r2SCAN meta-GGA predicts that Ruddlesden-Popper Ba2ZrO4 (I4/mmm) has an electronic permittivity of 4.15, a lowest optical vibration of 82 cm⁻¹ and a highest vibration at Γ, with the longitudinal shift of 643 cm⁻¹.